Calculated properties

1. a-SiO2 terminated by OH at an areal density of 4.1 nm⁻², band of the torsion of OH bonded to Hf (one mode per cell) at the reacting site before the step O-H* + O-Hf(OH)3* → (O)2Hf(OH)2* + H2O (earlier: HfCl4 binds at O-H and loses Cl as HCl, then H2O replaces the grafted group's Cl with OH, releasing HCl (three times)), cell covering 1.5 square nanometres: DFT-PBEsol (remark: not checked against measurements; one small patch, and a learned potential made the glass; less sure, as it couples to atoms that were held; rough, from few k-points) integrated IR absorption intensity per cell, summed over both in-plane polarisations 140 km/mol